Computed values

Q: What does harmonic transition-state theory on rev-vdW-DF2 give for the reaction Cu(hfac)(vtms)* → Cu(CF3C(O)CC(CF3)O)(vtms)* + H* on Al-terminated θ-CuAl2(001) precovered with 21.9 Cu per nm² (1.83 nm² cell, hfac: hexafluoroacetylacetonate, vtms: vinyltrimethylsilane, SiC5H12) (remark: this method missed its lab check on clean surfaces' barriers; the surface itself rearranges; counts from the reactant's rearranged layer; the top may be too high, as its layer is in a higher form than the reactant's; the layer is metastable; may be too fast, as any rise to the separated fragments isn't counted)?
A: The log10 γ at 300 °C, γ = reaction probability per gas-surface collision is -0.7.

Q: What does r2SCAN give for an O atom (bonded to 2 In and 1 Zn; 2.44 Å from the defect) at an O vacancy with one H 2.7 Å away (charge -1; as H on metal; the missing O was bonded to 2 In and 1 Ga; the metals nearest to the vacant site are In at 1.5 Å, Ga at 1.7 Å, In at 2.9 Å, Zn at 3.2 Å and In at 3.3 Å) in amorphous mixed oxide of indium, gallium and zinc in the atomic proportions 3:1:1 (remark: not checked against measurements; a learned potential made the glass; metals trap two of the electrons, and in HSE06 such forms are almost never as stable as charge +1; includes a lasting rearrangement of the glass; without the cell's charged background, about 0.2 eV higher per unit of positive charge; with the core hole its sign may differ)?
A: The initial-state O 1s core-level binding energy shift relative to the O average in the defect-free film is -0.55 eV and the initial-state O 1s core-level binding energy shift relative to the same atom in the defect-free structure is -0.21 eV.

Task: estimate the G0W0@ωB97X-D3(BJ)//ωB97X-D3(BJ) result for gaseous Zn(NEt2)2 (name: bis(diethylamido)zinc).
Answer: negative of the energy of occupied level 1 relative to vacuum, counted from the highest, degenerate levels grouped 7.7 eV

Q: What does HSE06 on r2SCAN geometries give for an O atom (bonded to 3 Ga; 3.80 Å from the defect) at an O vacancy (charge 0; the missing O was bonded to 1 In and 3 Ga; nearest metals Ga at 1.5 Å, Ga at 2.0 Å, Ga at 2.4 Å, In at 2.5 Å and Ga at 3.2 Å) in amorphous In-Ga-Zn oxide (In:Ga:Zn = 1:4:1) (remark: such values missed their lab check; a learned potential made the glass)?
A: The oxygen-17 quadrupolar coupling C_Q is 4.56 MHz.